Computed values

According to r2SCAN-D4//ωB97X-D3(BJ), the gas-phase reaction Mo(cyclo[CH2CHCHCHCHCHCH])(CO)2 + SiF(OH)(OSiH3)2 → MoH(cyclo[CH2CHCHCHCHCHCH])(OSiF(OSiH3)2)(CO)2 (second reactant: a molecular model of a silanol beside a fluoride; surface modeled: silica) (remark: not checked against measurements; a species has a lower, rearranged form) has a reaction enthalpy at 298 K of -84.6 kJ/mol.
At the ωB97M-V//ωB97X-D3(BJ) level, the gas-phase addition MoOF4 + SiH4 → Mo(SiH3)(OH)F4 (remark: not checked against measurements; a species has a lower, rearranged form) shows a reaction enthalpy at 298 K of 97.2 kJ/mol, a Gibbs energy of reaction at 100 °C and 1 bar of 143.1 kJ/mol, a Gibbs energy of reaction at 200 °C and 1 bar of 155.4 kJ/mol, a Gibbs energy of reaction at 300 °C and 1 bar of 167.5 kJ/mol and a Gibbs energy of reaction at 400 °C and 1 bar of 179.4 kJ/mol.
At the PBE0-D3(BJ) level, the gas-phase reaction CH3C(CH3)NCCH → CH3CNCCH + CH3 (remark: not checked against measurements) shows a reaction enthalpy at 298 K of 384.0 kJ/mol and a reaction entropy at 298 K and 1 bar of 168 J/(mol K).
According to CCSD(T)//ωB97X-D3(BJ), the exchange reaction NbF5(g) + AlCl3(g) → NbClF4(g) + AlCl2F(g) (remark: not checked against measurements) has a reaction enthalpy at 298 K of 0.2 kJ/mol.
At the CCSD(T)//PBE0-D3(BJ) level, the gas-phase reaction MoCl5 + SiH4 → MoHCl4 + SiH3Cl (remark: not checked against measurements) shows a reaction enthalpy at 298 K of -28.2 kJ/mol.
At the ωB97M-V//ωB97X-D3(BJ) level, the gas-phase silylation RhCp(CO)2 + SiH4 → Rh(SiH3)(CO)2 + CpH (remark: not checked against measurements) shows a reaction enthalpy at 298 K of 125.1 kJ/mol, a Gibbs energy of reaction at 100 °C and 1 bar of 109.9 kJ/mol, a Gibbs energy of reaction at 200 °C and 1 bar of 106.0 kJ/mol, a Gibbs energy of reaction at 300 °C and 1 bar of 102.1 kJ/mol and a Gibbs energy of reaction at 400 °C and 1 bar of 98.3 kJ/mol.
At the ωB97M-V//ωB97X-D3(BJ) level, the oxo-transfer reaction MoOF4 + CO → MoF4 + CO2 in the gas phase (remark: this method missed its lab check on transition metals' reaction enthalpies) shows a reaction enthalpy at 298 K of 8.4 kJ/mol, a Gibbs energy of reaction at 100 °C and 1 bar of -0.4 kJ/mol, a Gibbs energy of reaction at 200 °C and 1 bar of -2.1 kJ/mol, a Gibbs energy of reaction at 300 °C and 1 bar of -3.7 kJ/mol and a Gibbs energy of reaction at 400 °C and 1 bar of -5.1 kJ/mol.
At the ωB97M-V//PBE0-D3(BJ) level, the gas-phase reaction As(OtBu)3 + H2O → As(OH)(OtBu)2 + tBuOH (remark: not checked against measurements) shows a reaction enthalpy at 298 K of -0.7 kJ/mol, a Gibbs energy of reaction at 298 K and 1 bar of -14 kJ/mol, a Gibbs energy of reaction at 500 K and 1 bar of -24 kJ/mol and a Gibbs energy of reaction at 700 K and 1 bar of -35 kJ/mol.
At the r2SCAN-D4//PBE0-D3(BJ) level, the gas-phase reaction MoHF4 → MoF3 + HF (remark: not checked against measurements) shows a reaction enthalpy at 298 K of 95.8 kJ/mol.
According to ωB97M-V//PBE0-D3(BJ), the gas-phase reaction SiH3(NsBu2) + HF → SiH2F(NsBu2) + H2 has a reaction enthalpy at 298 K of -146.3 kJ/mol, a Gibbs energy of reaction at 298 K and 1 bar of -136 kJ/mol, a Gibbs energy of reaction at 500 K and 1 bar of -130 kJ/mol and a Gibbs energy of reaction at 700 K and 1 bar of -124 kJ/mol.
At the CCSD(T)//PBE0-D3(BJ) level, the gas-phase reaction MoCp(CO)2(NO) → MoCp(CO)(NO) + CO (remark: the same calculation in ωB97M-V missed its lab check; a ground state's spin is unsure) shows a reaction enthalpy at 298 K of 205.7 kJ/mol.
According to r2SCAN+rVV10//PBE0-D3(BJ), the gas-phase reaction N2O → N2 + O (remark: not checked against measurements) has a reaction enthalpy at 298 K of 222.8 kJ/mol.
According to PBE0-D3(BJ), the gas-phase reaction BF3 + H2O → BF2(OH) + HF has a reaction enthalpy at 298 K of 7.7 kJ/mol and a reaction entropy at 298 K and 1 bar of 3 J/(mol K).
At the PW6B95-D3(BJ)//ωB97X-D3(BJ) level, the gas-phase reaction CH3C(O)OH + cyclo[OSiH2OSiH2] → CH3C(O)OSiH2OSiH2OH (second reactant: a molecular model of a siloxane ring of two Si; surface modeled: silica) (remark: not checked against measurements) shows a reaction enthalpy at 298 K of -127.7 kJ/mol.
At the r2SCAN-D4//ωB97X-D3(BJ) level, the gas-phase ligand exchange ZnCl2 + Al(CH3)3 → Zn(CH3)Cl + Al(CH3)2Cl (remark: not checked against measurements) shows a reaction enthalpy at 298 K of -52.9 kJ/mol.
According to CCSD(T)//ωB97X-D3(BJ), the abstraction GeCl2(g) + CH3(g) → GeCl(g) + CH3Cl(g) has a reaction enthalpy at 298 K of 55.3 kJ/mol.
According to ωB97M-V//ωB97X-D3(BJ), the gas-phase silylation SiH2Cl2 + SiHCl3 → SiH2ClSiCl3 + HCl (remark: not checked against measurements) has a reaction enthalpy at 298 K of 101.2 kJ/mol, a Gibbs energy of reaction at 100 °C and 1 bar of 105.0 kJ/mol, a Gibbs energy of reaction at 200 °C and 1 bar of 106.7 kJ/mol, a Gibbs energy of reaction at 300 °C and 1 bar of 108.3 kJ/mol and a Gibbs energy of reaction at 400 °C and 1 bar of 110.0 kJ/mol.
According to PBE0-D3(BJ), the gas-phase reaction Ru(PF3)5 → Ru(PF3)4 + PF3 (remark: the same calculation in ωB97M-V missed its lab check) has a reaction enthalpy at 298 K of 185.3 kJ/mol and a reaction entropy at 298 K and 1 bar of 185 J/(mol K).
At the ωB97M-V//ωB97X-D3(BJ) level, the gas-phase protolysis Cu(acac)2 + HCl → Cu(acac)Cl + Hacac (Hacac: acetylacetone (enol), acac: acetylacetonate) (remark: this method missed its lab check on transition metals' reaction enthalpies) shows a reaction enthalpy at 298 K of 17.8 kJ/mol, a Gibbs energy of reaction at 100 °C and 1 bar of -2.5 kJ/mol, a Gibbs energy of reaction at 200 °C and 1 bar of -8.0 kJ/mol, a Gibbs energy of reaction at 300 °C and 1 bar of -13.4 kJ/mol and a Gibbs energy of reaction at 400 °C and 1 bar of -18.7 kJ/mol.
According to r2SCAN-D4//PBE0-D3(BJ), the gas-phase reaction P(NMe2)3 + NH3 → P(NH2)(NMe2)2 + HNMe2 (remark: not checked against measurements) has a reaction enthalpy at 298 K of 10.0 kJ/mol.
According to ωB97M-V//ωB97X-D3(BJ), the gas-phase reaction MoOCl4 + B(OH)(OSiH3)2 → MoO(OB(OSiH3)2)Cl3 + HCl (second reactant: a molecular model of boron's hydroxyl; surface modeled: silica) (remark: not checked against measurements) has a reaction enthalpy at 298 K of -14.1 kJ/mol, a Gibbs energy of reaction at 100 °C and 1 bar of -2.3 kJ/mol, a Gibbs energy of reaction at 200 °C and 1 bar of 1.9 kJ/mol, a Gibbs energy of reaction at 300 °C and 1 bar of 6.2 kJ/mol and a Gibbs energy of reaction at 400 °C and 1 bar of 10.6 kJ/mol.
According to r2SCAN-D4//ωB97X-D3(BJ), the exchange reaction MoCl4(g) + BH3(g) → MoHCl3(g) + BH2Cl(g) (remark: not checked against measurements) has a reaction enthalpy at 298 K of 10.6 kJ/mol.
At the ωB97M-V//ωB97X-D3(BJ) level, the gas-phase ligand exchange Ir(acac)(cod) + BH3 → IrH(cod) + BH2OC(CH3)(CHC(CH3)(O)) (acac: acetylacetonate, cod: 1,5-cyclooctadiene) (remark: not checked against measurements) shows a reaction enthalpy at 298 K of 19.9 kJ/mol, a Gibbs energy of reaction at 100 °C and 1 bar of 4.9 kJ/mol, a Gibbs energy of reaction at 200 °C and 1 bar of 0.3 kJ/mol, a Gibbs energy of reaction at 300 °C and 1 bar of -4.3 kJ/mol and a Gibbs energy of reaction at 400 °C and 1 bar of -8.9 kJ/mol.
According to ωB97M(2)//PBE0-D3(BJ), the gas-phase reaction AsH2(tBu) + HF → AsH2F + isobutane has a reaction enthalpy at 298 K of -14.5 kJ/mol.